formula, case, method, remark, change in the mean binding-energy difference O 1s less In 3d (relative to crystalline In2O3) [eV], change in the mean binding-energy difference O 1s less Ga 2p (relative to crystalline β-Ga2O3) [eV]
"indium gallium oxide (amorphous, 1 In per 2 Ga)", "sample 8, generated by quenching, no defect introduced", r2SCAN ΔSCF, such values missed their lab check; a learned potential made the glass, 0.21, -0.13